Compound  Symmetry  Method  Result
Sb8Se3S9  P-1  r2SCAN+rVV10  second-order elastic constant C44 15.2 GPa; second-order elastic constant C55 7.4 GPa; second-order elastic constant C66 30.8 GPa; second-order elastic constant C14 0.2 GPa; second-order elastic constant C15 -0.4 GPa; second-order elastic constant C16 0.2 GPa
LaNi2P2  I4/mmm  r2SCAN  average atomic basin volume of lanthanum from Bader analysis 20.5 Å³; average atomic basin volume of nickel from Bader analysis 11.6 Å³; average atomic basin volume of phosphorus from Bader analysis 18.2 Å³
MgNiIr4Ga2  P4/mmm  r2SCAN  3d-projected electron count per Ni site in the occupied bands 8.6; Ni 3d-band center vs. E_F (occupied states) -2.68 eV; 5d-projected electron count per Ir site in the occupied bands 8.2; Ir 5d-band center vs. E_F (occupied states) -3.03 eV; 4s-projected electron count per Ga site in the occupied bands 1.2; Ga 4s-band center vs. E_F (occupied states) -7.93 eV
Zn3Ga3Sn  P63/mmc  r2SCAN  enthalpy of formation 0.13 eV atom⁻¹